AlVO4 (space group P2/c); DFT-PBEsol; formation energy from the elements: -2.7 eV per atom
HfMoB<sub>4</sub> (space group Immm); BEEF-vdW; calculated band gap: 0.0 eV
ordered Sn<sub>0.5</sub>Ge<sub>0.5</sub>S<sub>2</sub> (space group Pc); r2SCAN+D3(BJ)-ATM; effective mass of electrons: 0.40 m_0
Mo<sub>4</sub>V<sub>2</sub>C<sub>3</sub> (space group P31m); DFT-PBEsol; resistivity ρ at 300 K: 12 micro-ohm cm